Simulation summary

Crystal & Space group & System & Method & Remark & Result \\
\hline
CrN$_{2}$ & P-6m2 & holes & r2SCAN + spin-orbit coupling & The undoped crystal's own electrons and holes change the coefficient by 10 μV/K or more up to 10¹⁸ per cm³ at 600 K and up to 10¹⁹ at 900 K, and the second set's often at heavier doping and lower temperature too. Those values hang on the gap, and on giving electrons and holes the same relaxation time. r2SCAN usually makes a gap too narrow. HSE06 gives these bands a gap of 0.47 eV & (S²σ/τ)_max at room temperature 6.2 ×10¹⁰ W/(m K² s); (S²σ/τ)_max at T = 600 K 19 ×10¹⁰ W/(m K² s); (S²σ/τ)_max at T = 900 K 44 ×10¹⁰ W/(m K² s) \\
CaY$_{2}$F$_{8}$ & Fmm2 & holes & r2SCAN + spin-orbit coupling & The holes are so heavy that they may hop rather than move in bands, which the calculation assumes & (S²σ/τ)_max at room temperature 4.8 ×10¹⁰ W/(m K² s); (S²σ/τ)_max at T = 600 K 4.5 ×10¹⁰ W/(m K² s); (S²σ/τ)_max at T = 900 K 5.4 ×10¹⁰ W/(m K² s) \\
rock-salt TiC & Fm-3m & electrons & r2SCAN + spin-orbit coupling & The undoped crystal's own electrons and holes change the coefficient by 10 μV/K or more up to 10²¹ per cm³ at 300 K, up to 10²¹ at 600 K and up to 10²¹ at 900 K, and the second set's often at heavier doping and lower temperature too. Those values hang on the overlap, and on giving electrons and holes the same relaxation time. r2SCAN can close a real gap. HSE06 gives these bands no gap & (S²σ/τ)_max at room temperature 1.0 ×10¹⁰ W/(m K² s); (S²σ/τ)_max at T = 600 K 3.9 ×10¹⁰ W/(m K² s); (S²σ/τ)_max at T = 900 K 7.3 ×10¹⁰ W/(m K² s) \\
ordered SrSe$_{0.2}$S$_{0.8}$ & C2/m & electrons & HSE06 + spin-orbit coupling & - & (S²σ/τ)_max at room temperature 10 ×10¹⁰ W/(m K² s); (S²σ/τ)_max at T = 600 K 29 ×10¹⁰ W/(m K² s); (S²σ/τ)_max at T = 900 K 51 ×10¹⁰ W/(m K² s) \\
Sr2Ta2O7 & Fd-3m & holes & HSE06 + spin-orbit coupling & - & (S²σ/τ)_max at room temperature 16 ×10¹⁰ W/(m K² s); (S²σ/τ)_max at T = 600 K 31 ×10¹⁰ W/(m K² s); (S²σ/τ)_max at T = 900 K 36 ×10¹⁰ W/(m K² s) \\
Sr2Cu2O5 & Pbam & electrons & r2SCAN + spin-orbit coupling & The undoped crystal's own electrons and holes change the coefficient by 10 μV/K or more up to 10²¹ per cm³ at 300 K, up to 10²¹ at 600 K and up to 10²¹ at 900 K, and the second set's often at heavier doping and lower temperature too. Those values hang on the overlap, and on giving electrons and holes the same relaxation time. r2SCAN can close a real gap. HSE06 gives these bands a gap of 0.29 eV & (S²σ/τ)_max at room temperature 3.1 ×10¹⁰ W/(m K² s); (S²σ/τ)_max at T = 600 K 7.2 ×10¹⁰ W/(m K² s); (S²σ/τ)_max at T = 900 K 10 ×10¹⁰ W/(m K² s) \\
HgZnSeS & R3m & holes & HSE06 + spin-orbit coupling & - & (S²σ/τ)_max at room temperature 10 ×10¹⁰ W/(m K² s); (S²σ/τ)_max at T = 600 K 34 ×10¹⁰ W/(m K² s); (S²σ/τ)_max at T = 900 K 63 ×10¹⁰ W/(m K² s) \\
NaCl-type TbSb & - & holes & HSE & - & (S²σ/τ)_max at room temperature 0.18 ×10¹⁰ W/(m K² s); (S²σ/τ)_max at T = 600 K 0.80 ×10¹⁰ W/(m K² s); (S²σ/τ)_max at T = 900 K 1.8 ×10¹⁰ W/(m K² s) \\
marcasite-type RuTe2 & Pnnm & electrons & r2SCAN + spin-orbit coupling & The undoped crystal's own electrons and holes change the coefficient by 10 μV/K or more up to 10¹⁹ per cm³ at 600 K and up to 10¹⁹ at 900 K, and the second set's often at heavier doping and lower temperature too. Those values, of which some even have their sign reversed, hang on the gap, and on giving electrons and holes the same relaxation time. r2SCAN usually makes a gap too narrow. HSE06 gives these bands a gap of 0.97 eV & max. power factor/τ (Seebeck magnitude ≥ 100 μV/K, T = 300 K) 11 ×10¹⁰ W/(m K² s) \\
BaAuScSe3 & P21/m & electrons & r2SCAN + spin-orbit coupling & The undoped crystal's own electrons and holes change the coefficient by 10 μV/K or more up to 10¹⁹ per cm³ at 600 K and up to 10¹⁹ at 900 K, and the second set's often at heavier doping and lower temperature too. Those values hang on the gap, and on giving electrons and holes the same relaxation time. r2SCAN usually makes a gap too narrow. HSE06 gives these bands a gap of 0.87 eV & (S²σ/τ)_max at room temperature 5.9 ×10¹⁰ W/(m K² s); (S²σ/τ)_max at T = 600 K 12 ×10¹⁰ W/(m K² s); (S²σ/τ)_max at T = 900 K 17 ×10¹⁰ W/(m K² s) \\
AgZnInSe$_{3}$ & Cm & electrons & HSE06 + spin-orbit coupling & - & (S²σ/τ)_max at room temperature 1.3 ×10¹⁰ W/(m K² s); (S²σ/τ)_max at T = 600 K 3.5 ×10¹⁰ W/(m K² s); (S²σ/τ)_max at T = 900 K 6.4 ×10¹⁰ W/(m K² s) \\
AgSn$_{2}$TeS$_{3}$ & R-3m & electrons & HSE06 + spin-orbit coupling & - & (S²σ/τ)_max at room temperature 10 ×10¹⁰ W/(m K² s); (S²σ/τ)_max at T = 600 K 26 ×10¹⁰ W/(m K² s); (S²σ/τ)_max at T = 900 K 44 ×10¹⁰ W/(m K² s) \\